Within r2SCAN meta-GGA, TiFe14Al [Cmmm, orthorhombic] is found to have a maximum local magnetic moment of 2.82 μ_B, a magnetization of 2.05 T and a magnitude of the spin polarization at the Fermi level of 28 %.

Ra5MoN5 [C2/m] was studied in r²SCAN+rVV10, where its r2SCAN phonon thermal conductivity in the a direction at 300 K from Boltzmann transport theory equals 1.91 W/m·K, its κL along b at 300 K (r2SCAN, phonon BTE) equals 1.88 W/m·K, its phonon thermal conductivity along the c axis at 300 K from r2SCAN Boltzmann transport calculations equals 0.90 W/m·K, its phonon mean-free-path at a normalised accumulated thermal conductivity of 0.5 at 300 K (Peierls–Boltzmann equation, r²SCAN) equals 50.5 nm, its mean κ_lat at 300 K with no phonon–isotope scattering (r2SCAN phonon BTE) equals 1.56 W/m·K and its four-phonon contribution to the total scattering rate of heat-carrying phonons at 300 K (BTE, r2SCAN) equals 6.2 %.

Ra3OsO7 [P4/mbm, tetragonal] was studied in r2SCAN meta-GGA, where its atomic volume equals 17.0 Å3/atom.

ScRuGe [P-62m, hexagonal] was studied in r2SCAN meta-GGA, where its imaginary part of the interband dielectric function averaged over 800–2500 nm equals 18.6, its ⟨σ_abs⟩/V over the 700–1350 nm band for a small sphere in H₂O equals 3.17 μm² per μm³ and its ⟨σ_abs⟩/V over the 400–700 nm band for a small sphere in H₂O equals 11.2 μm² per μm³.

Mg4CdSe5 [P3m1, trigonal] was studied in HSE06 hybrid DFT, where its computed minimum direct energy gap equals 2.62 eV.

Within r2SCAN meta-GGA, LiThHg2 [Fm-3m, cubic] is found to have a computed electronic band gap of 0.00 eV.

Within r2SCAN meta-GGA, the Al2GeSe (211) surface [I-42d, tetragonal] is found to have a surface energy σ of 0.80 J m⁻².

The (10-11) surface of SrZn2Sb2 [P-3m1] was studied in r²SCAN+rVV10, where its valence band maximum below the vacuum level equals 3.86 eV.

Ba2Mg(BO3)2 [R-3m, rhombohedral] was studied in HSE06 hybrid DFT, where its computed minimum direct energy gap equals 6.55 eV, its ρ equals 5.03 g cm⁻³ and its energy above the convex hull of competing phases equals -13 meV/atom.

Mg2ZrSn [Fm-3m] was studied in r2SCAN meta-GGA, where its a* − b* equals -6.4.

the MgHgZn2Se4 (001) surface [I-42m, tetragonal] was studied in r2SCAN meta-GGA, where its surface energy σ equals 0.51 J m⁻².

Ca2Zn7Ga [P-4m2, tetragonal] was studied in r2SCAN meta-GGA, where its incompressibility equals 62 GPa.

Lu2CdS4 [Fd-3m] was studied in a calculation of effective masses (r²SCAN on HSE06's structure, without spin-orbit coupling), where its splitting between the spin-up and spin-down conduction band minima equals 0.00 eV, its energy separation to the next conduction band at the CBM equals 1.23 eV, its minimum splitting between the top two valence bands near the VBM equals 0.00 eV, its minimum eigenvalue of the hole effective-mass tensor equals 0.98 mₑ, its highest hole effective mass in any crystal direction equals 0.98 mₑ and its energy separation between the VBM and the opposite-spin valence band edge equals 0.00 eV.

Within r²SCAN, from the optical spectrum, Zr6RuO [P-1] is found to have a plasma frequency of the Drude term of 2.46 eV.

Sc3GaN2 [P63/mmc] was studied in phonons alone in r²SCAN, at 300 K, where its electron mean free path λ at 300 K (r2SCAN, with any SOC correction) equals 4.9 nm and its intrinsic (phonon-limited) resistivity ρ at 300 K equals 49.10 uOhm cm.

the NaCu4Sb2 (0001) surface [R-3m, rhombohedral] was studied in r²SCAN+rVV10, where its WF equals 2.07 eV.